Computed values

## Co-Au-Pd-Zn compound Co3Au3PdZn in P4mm
DFT-PBEsol results
density: 14.06 g/cm³
mean distance to the nearest neighbour: 2.648 Å
lattice constant a: 2.747 Å
mean distance from the Au site to its 12 nearest neighbours: 2.713 Å

## CoPdNi6 in P4/mmm
DFT (r2SCAN) results
density: 9.595 g/cm³
mean distance to the nearest neighbour: 2.461 Å
lattice constant a: 3.577 Å
lattice constant c: 7.000 Å
mean distance from the Co site to its 12 nearest neighbours: 2.469 Å